Calculated properties

| Formula | Symmetry | Case | Theory | Result |
|---|---|---|---|---|
| FFe2H | P-4m2, tetragonal | pressure: 6 GPa | PBEsol | D(E) averaged from about 0.2 eV below to about 0.2 eV above EF 0.695 states/eV per atom; mean carrier speed at the Fermi energy 2.460 10⁵ m/s; spin polarization near EF -78.12 %; max. atomic spin moment ms 2.671 μ_B |
| C2NbTa | P-6m2, hexagonal | (11-20)-plane biaxial strain: +2.4% | LDA (VWN) | D(E) averaged from about 0.2 eV below to about 0.2 eV above EF 0.870 states/eV per atom; mean carrier speed at the Fermi energy 3.265 10⁵ m/s |